First-principles data

At the RPBE//rev-vdW-DF2 level, iridium deposition via IrH(PF3)4(g) + 1/2 CH3OH(g) → Ir(s) + 4 PF3(g) + 1/2 CH4(g) + 1/2 H2O(g) (remark: this method missed its lab check, putting depositions too far uphill) shows an electronic reaction energy of 1.08 eV, a reaction free energy with each gas at 1 bar (200 °C) of -1.76 eV, a reaction free energy with each gas at 1 bar (300 °C) of -2.30 eV and a reaction free energy with each gas at 1 bar (400 °C) of -2.83 eV.
According to ωB97M-V//r2SCAN+rVV10, the reaction O-H* + HfCp(OMe)3 → O-Hf(OMe)3* + CpH (HfCp(OMe)3 = (cyclopentadienyl)trimethoxohafnium) on amorphous Ta2O5 surface with an OH density of 4.7 nm⁻² (1.27 nm² supercell) (remark: not checked against measurements; one patch of a glass that a learned potential made; the slab has a lower form) has a reaction energy (from the separated reactants to the adsorbed products) of -1.75 eV, a reaction energy (from the separated reactants to the separated products) of -1.27 eV and a desorption energy of the gaseous product of 0.48 eV.